Si: silicon with 2 Pd and 1 H added, in charge state +1, structure 5863b5 / PBEsol / energy from the start -0.19 eV